Calculations on LiGdOSe (space group P4/nmm) with r²SCAN yield an energy offset ΔE to the next same-spin valence band of 0.00 eV. Calculations on Cs4AmO5 (space group I4) with r²SCAN yield an energy offset ΔE to the next same-spin valence band of 0.00 eV. With r²SCAN, we obtain for BaCoS2 (space group P21/m, No. 11) an energy offset ΔE to the next same-spin valence band of 0.13 eV. Calculations on Rb2Pa2NpSe6 (space group C2/m) with r2SCAN+rVV10 yield an energy offset ΔE to the next same-spin valence band of 0.04 eV. With r²SCAN, we obtain for NaTlPdF6 (space group P42nm) an energy offset ΔE to the next same-spin valence band of 0.00 eV. Calculations on Ba4Ru3PoO12 (space group C2/m, No. 12) with r²SCAN yield an energy offset ΔE to the next same-spin valence band of 0.00 eV. With r2SCAN+U, we obtain for SrCuNi2F8 (space group Cmmm, No. 65) an energy offset ΔE to the next same-spin valence band of 0.57 eV. Calculations on Rb2PaF6 (space group P42/mnm) with r²SCAN yield an energy offset ΔE to the next same-spin valence band of 0.00 eV.